According to DFT (r2SCAN), Zn4HgSSe4 (R3m) (ε_biax = +0.5% in the (10-10) plane) has an energy relative to the unstrained cell of 0.400 meV/atom and a mean in-plane stress, positive in tension of 0.545 GPa.

According to SevenNet-l3i5 (machine-learned potential), Al2PdPt (Fm-3m) has an elastic constant C11 of 135.7 GPa, an elastic constant C12 of 173.3 GPa and an elastic constant C44 of 39.72 GPa.

At the PET-OMat-S (machine-learned potential) level, Ni2ZnCa2 (C2/m) shows a volume of 19.2 Å³/atom.

At the M06-SX level, SrRbCO3F (P-6m2) (ε_biax = +2% in the (10-10) plane) shows a calculated smallest direct gap of 6.096 eV.

According to r²SCAN-L, AlLa3C (Pm-3m) has a density of states within about 0.2 eV of the Fermi level of 0.689 states/eV per atom.

At the DFT (r2SCAN) level, GaInMg2Ba (I4mm) shows a resistivity from phonons at 300 K (in the basal plane) of 21.77 μΩ cm, a resistivity from phonons at 300 K (along c) of 13.64 μΩ cm, an electron-phonon coupling constant λ of 0.328 and an electrons' mean free path at 300 K of 10.16 nm.

According to DFT (r2SCAN), AgBSiO4 (I-4) has a volume of 11.2 Å³/atom.

According to DFT (r2SCAN), WIrO5 (I4mm) has a density of states within about 0.2 eV of the Fermi level of 0.389 states/eV per atom, a spin polarisation near the Fermi level of -56.73 % and a largest spin moment on one atom of 1.131 μB.

At the SevenNet-0 (machine-learned potential) level, As3BN4 (P-43m) shows an energy of formation of 0.36 eV/atom.

At the DFT (LDA) level, In3Ir2Ag (P4/mmm) shows a volume of 17.2 Å³/atom.

According to SevenNet-l3i5 (machine-learned potential), PtMoNb2 (Fm-3m) has a bulk modulus of 215 GPa.

According to r²SCAN+SOC, ZnCu2Zr (Fm-3m) has a density of states within about 0.2 eV of the Fermi level of 0.324 states/eV per atom and a mean Fermi velocity of 5.879 10⁵ m/s.

At the DFT (r2SCAN) level, WMgCl6 (R-3) shows a lowest optical phonon at the zone centre (negative if imaginary) of 105.9 cm⁻¹.

According to hybrid DFT (HSE06), palmierite-type Nb2Ba3O8 (R-3m) ((10-10)-plane biaxial strain: -3%, cell clamped out of plane) has a calculated smallest direct gap of 6.452 eV.

According to rVV10, NiSbTe (P3m1) has a lattice constant a of 3.946 Å, a lattice constant c of 5.285 Å, a density of 7.177 g/cm³ and a mean distance to the nearest neighbour of 2.604 Å.

According to DFT (r2SCAN), Co3NbTi4 (P4/mmm) (remark: doubtful: the cells may be in different spin or electronic states, so their differences needn't come from the stated change) has a volume of 14.4 Å³/atom.